{"compound": "RbYO2", "space_group": "P63/mmc", "method": "DFT (r2SCAN)", "volume [Å³ per atom]": 17.1}